BaCu$_2$Ge$_2$O$_7$ (Pnma, No. 62) was studied in r2SCAN meta-GGA, where its slowest magnon speed equals 5.5 km s⁻¹.

La$_3$AgC (C2/m, No. 12) was studied in r2SCAN meta-GGA, where its ω$_p$ equals 1.69 eV, its root mean square (RMS) electron velocity on the Fermi surface equals 2.21 ×10⁵ m/s, its ρλ equals 41.3 ×10⁻¹⁶ Ω m², its minimum plasma energy ħω_p equals 1.53 eV, its highest plasma frequency ω$_p$ in any direction equals 1.77 eV and its ρλ product along the best axis equals 37.1 ×10⁻¹⁶ Ω m².